| Formula | Space group | System | Method | N(E) within ~0.4 eV of EF [states/eV per atom] |
|---|---|---|---|---|
| Ti4ZnN3 | P63/mmc | C substituting for N (site 2 of 2), 5.56% C | DFT-PBEsol | 0.474 |
| Zr6BiSb | Pm-3 | As_Bi center, 1 in 4 | DFT (LDA) | 1.320 |